First-principles data

| crystal | symmetry | theory | remark | calculated band gap Eg [eV] | experimental value |
|---|---|---|---|---|---|
| rhombohedral CsAg(BF₄)₂ | R-3 | hybrid DFT (HSE06) | - | 6.04 | - |
| monoclinic La₆IrPt₅ | C2/m | DFT (r2SCAN) | - | 0.00 | - |
| monoclinic Ag₃Cl₈ | C2/m | hybrid DFT (HSE06) | - | 0.88 | - |
| ice XI (H₂O) | - | hybrid DFT (HSE06) | - | 7.39 | H2O (ice, P63/mmc): optical gap 7.4 eV (ultraviolet absorption edge) |
| monoclinic MnRhSb₆ | C2/m | hybrid DFT (HSE06) | - | 0.00 | - |
| monoclinic Rb₃LaTb₂Se₆ | C2/m | hybrid DFT (HSE06) | 4f levels left out | 2.80 | - |
| MgInAlO4 | P4122 | hybrid DFT (HSE06) | - | 4.46 | - |
| orthorhombic Ba₅V₂O₄S₈ | Cmce | hybrid DFT (HSE06) | - | 2.13 | - |
| monoclinic NiCu₄Au | C2/m | DFT (r2SCAN) | - | 0.00 | - |
| tetragonal BaGaSbF | P4/nmm | hybrid DFT (HSE06) | - | 0.00 | - |
| monoclinic TlAsBr₃ | C2/m | hybrid DFT (HSE06) | - | 2.67 | - |
| NH4HgCl2 | Cm | r2SCAN+rVV10 | - | 0.00 | - |
| triclinic TaTeO₅ | P1 | hybrid DFT (HSE06) | - | 3.47 | - |
| hexagonal InPo | P6₃/mmc | hybrid DFT (HSE06) | - | 0.12 | - |
| C16H10CoN12 | C2/m | hybrid DFT (HSE06) | - | 3.92 | - |
| orthorhombic FeCo₂Ni | Cmme | hybrid DFT (HSE06) | - | 0.00 | - |